First-principles data

* MgGeSiO5 (C2/c): DFT (r2SCAN) hole effective mass perpendicular to the bc plane 1.4 m_0, hole effective mass along c 5.0 m_0, b-axis hole effective mass 21 m_0
* C11H20N2O3 (P1): r2SCAN+rVV10 b-axis hole effective mass 2.2 m_0, effective mass of holes at 5° to the bc-plane normal 40 m_0
* ZrH2Te (R3m): DFT (r2SCAN) hole effective mass in the ab plane 0.23 m_0, hole effective mass along c 0.85 m_0
* Na2Cu2PuS4 (C2/m): DFT (r2SCAN) b-axis hole effective mass 0.59 m_0, hole mass m_h at 20 degrees from [10−1] 10 m_0, hole mass m_h at 18 degrees from [101] 22 m_0
* SrB2Se6 (Cmc2_1): r2SCAN+rVV10 hole effective mass along c 0.83 m_0, b-axis hole effective mass 3.4 m_0, hole effective mass along a 6.5 m_0
* C16H14N6O (P-1): r2SCAN+rVV10 b-axis hole effective mass 7.9 m_0
* TaSbO5 (C2/c): DFT (r2SCAN) hole effective mass perpendicular to the bc plane 1.5 m_0, b-axis hole effective mass 1.6 m_0, hole effective mass along c 3.9 m_0
* Na2ZnMnO4 (P2/m): r2SCAN+U b-axis hole effective mass 0.74 m_0, hole effective mass along a 2.0 m_0
* Na2Ca3PuS6 (C2/m): DFT (r2SCAN) effective hole mass along a direction tilted 5° from the normal to the a–b plane 0.70 m_0, m_h at 5° to [100] 2.1 m_0, b-axis hole effective mass 2.2 m_0
* ZnV3O7 (Pnma): r2SCAN+U b-axis hole effective mass 15 m_0, hole effective mass along c 24 m_0
* Rb2SiTe3 (C2/m): r2SCAN+rVV10 b-axis hole effective mass 0.94 m_0, effective mass of holes along c* 1.1 m_0, hole effective mass along a 2.6 m_0
* MgGe2Br6 (C2/m): r2SCAN+rVV10 effective hole mass along a direction tilted 28° from the normal to the a–b plane 0.87 m_0, b-axis hole effective mass 1.8 m_0, hole mass m_h at 6 degrees from [10−1] 2.9 m_0
* RbPbI2F (P4/mmm): r2SCAN+rVV10 hole effective mass in the ab plane 0.15 m_0, hole effective mass along c 0.46 m_0
* Rb3RuO5 (P3121): DFT (r2SCAN) hole effective mass in the ab plane 46 m_0
* Sr8Ge3N4 (Cc): r2SCAN+rVV10 hole mass m_h at 7 degrees from [101] 0.37 m_0, hole mass m_h at 8 degrees from [10−1] 4.6 m_0, b-axis hole effective mass 6.3 m_0
* FrHS3 (P21): r2SCAN+rVV10 hole effective mass along a 1.3 m_0, b-axis hole effective mass 8.2 m_0
* BaY2PdSe4 (Cmcm): r2SCAN+rVV10 hole effective mass along a 0.54 m_0, hole effective mass along c 1.2 m_0, b-axis hole effective mass 6.9 m_0
* LiFeF6 (P4_2nm): r2SCAN+U hole effective mass in the ab plane 4.8 m_0, hole effective mass along c 8.2 m_0
* Li3CrCl6 (R-3): r2SCAN+U hole effective mass in the ab plane 6.9 m_0, hole effective mass along c 9.9 m_0
* WO3 (Pbcm): DFT (r2SCAN) b-axis hole effective mass 0.89 m_0, hole effective mass along c 1.3 m_0
* C13H9IN2O2 (P-1): r2SCAN+rVV10 effective mass of holes at 5° to the c-axis 4.9 m_0, hole effective mass at 13° from the b axis 22 m_0, effective mass of holes at 13° to the bc-plane normal 43 m_0
* Ba2Sr2BiSbO (I4mm): r2SCAN+rVV10 hole effective mass in the ab plane 0.20 m_0, hole effective mass along c 3.5 m_0
* W2MoSe4S2 (P3m1): r2SCAN+rVV10 hole effective mass in the ab plane 0.85 m_0, hole effective mass along c 2.5 m_0
* TlGdMnS3 (Cmcm): r2SCAN+rVV10 b-axis hole effective mass 1.3 m_0, hole effective mass along a 1.5 m_0, hole effective mass along c 2.0 m_0